[RPBE] Al₃Ga₂ScN₆ in Cm, neutral N vacancy defect (Vac_{N}) (site 3 of 6), 36-atom simulation cell: total magnetic moment per cell = 1 μ_B, largest local spin magnetic moment μ_spin = 0.310 μ_B
[DFT-PBEsol] β-Ga2O3 in C2/m, N substituting for O (site 3 of 3), 8.33% N: total magnetic moment per cell = 1 μ_B, largest local spin magnetic moment μ_spin = 0.559 μ_B